Calculations on HfPt<sub>5</sub>Ge in P4/mmm with DFT-r2SCAN yield a D<sub>calc</sub> of 17.88 g/cc, a signed distance to the hull of all other phases (positive above) of -41 meV atom⁻¹, an energy of cohesion of 6.42 eV/atom and a DOS(E<sub>F</sub>) of 0.12 per eV per atom.

Calculations on MgHgGeSiAsP3 in P1 with r²SCAN+rVV10 yield a D<sub>calc</sub> of 4.65 g/cc and an energy of cohesion of 3.39 eV/atom.

Calculations on Ni<sub>5</sub>Cu<sub>10</sub>C<sub>2</sub> in P3m1 with DFT-r2SCAN yield a D<sub>calc</sub> of 8.79 g/cc, a signed distance to the hull of all other phases (positive above) of 90 meV atom⁻¹, an energy of cohesion of 4.47 eV/atom and a DOS(E<sub>F</sub>) of 0.44 per eV per atom.

With DFT-r2SCAN, we obtain for Cu<sub>3</sub>Tl<sub>2</sub>Sn in P6/mmm a D<sub>calc</sub> of 10.00 g/cc, a signed distance to the hull of all other phases (positive above) of 192 meV atom⁻¹, an energy of cohesion of 2.99 eV/atom and a DOS(E<sub>F</sub>) of 0.37 per eV per atom.

Calculations on KWO<sub>3</sub> in P6<sub>3</sub>/mmc with r²SCAN+rVV10 yield a D<sub>calc</sub> of 7.00 g/cc, a signed distance to the hull of all other phases (positive above) of 67 meV atom⁻¹, an energy of cohesion of 5.90 eV/atom and a DOS(E<sub>F</sub>) of 0.17 per eV per atom.

Calculations on KThPt<sub>4</sub> in R32 with DFT-r2SCAN yield a D<sub>calc</sub> of 12.25 g/cc, a signed distance to the hull of all other phases (positive above) of 32 meV atom⁻¹, an energy of cohesion of 5.74 eV/atom and a DOS(E<sub>F</sub>) of 0.41 per eV per atom.

Calculations on Pb2GeO6 in P42/mnm with DFT-r2SCAN yield a D<sub>calc</sub> of 8.71 g/cc, a signed distance to the hull of all other phases (positive above) of 62 meV atom⁻¹ and an energy of cohesion of 4.15 eV/atom.

With DFT-r2SCAN, we obtain for Cs<sub>2</sub>Hg<sub>3</sub>C<sub>22</sub> in P2/m a D<sub>calc</sub> of 4.90 g/cc, a signed distance to the hull of all other phases (positive above) of 28 meV atom⁻¹, an energy of cohesion of 6.35 eV/atom and a DOS(E<sub>F</sub>) of 0.18 per eV per atom.

With DFT-r2SCAN, we obtain for Zr<sub>3</sub>FeN in Cmcm a D<sub>calc</sub> of 6.96 g/cc, a signed distance to the hull of all other phases (positive above) of 48 meV atom⁻¹, an energy of cohesion of 6.14 eV/atom and a DOS(E<sub>F</sub>) of 0.69 per eV per atom.

With DFT-r2SCAN, we obtain for K<sub>7</sub>LiPb<sub>8</sub>O<sub>12</sub> in P1 a D<sub>calc</sub> of 5.87 g/cc, a signed distance to the hull of all other phases (positive above) of 27 meV atom⁻¹ and an energy of cohesion of 3.68 eV/atom.

Calculations on MnV<sub>2</sub>S<sub>3</sub> in Immm with DFT-r2SCAN yield a D<sub>calc</sub> of 4.23 g/cc, a signed distance to the hull of all other phases (positive above) of 88 meV atom⁻¹ and an energy of cohesion of 4.73 eV/atom.

With r²SCAN+rVV10, we obtain for AgBSe2 in I-42d a D<sub>calc</sub> of 6.10 g/cc, a signed distance to the hull of all other phases (positive above) of 45 meV atom⁻¹ and an energy of cohesion of 3.85 eV/atom.

With DFT-r2SCAN, we obtain for Lu<sub>5</sub>MgAl<sub>5</sub>SiO<sub>18</sub> in P2<sub>1</sub> a D<sub>calc</sub> of 7.74 g/cc, a signed distance to the hull of all other phases (positive above) of 58 meV atom⁻¹ and an energy of cohesion of 6.71 eV/atom.

Calculations on CuTe<sub>2</sub>O<sub>4</sub>Br in Pca2<sub>1</sub> with r²SCAN+rVV10 yield a D<sub>calc</sub> of 5.57 g/cc, a signed distance to the hull of all other phases (positive above) of 32 meV atom⁻¹ and an energy of cohesion of 3.65 eV/atom.

Calculations on LiCu<sub>2</sub>NbS<sub>4</sub> in P3<sub>1</sub> with DFT-r2SCAN yield a D<sub>calc</sub> of 3.32 g/cc, a signed distance to the hull of all other phases (positive above) of 24 meV atom⁻¹ and an energy of cohesion of 4.34 eV/atom.

Calculations on Mg<sub>4</sub>Zn<sub>7</sub>Al<sub>10</sub> in P-3 with DFT-r2SCAN yield a D<sub>calc</sub> of 4.00 g/cc, a signed distance to the hull of all other phases (positive above) of 44 meV atom⁻¹, an energy of cohesion of 2.57 eV/atom and a DOS(E<sub>F</sub>) of 0.35 per eV per atom.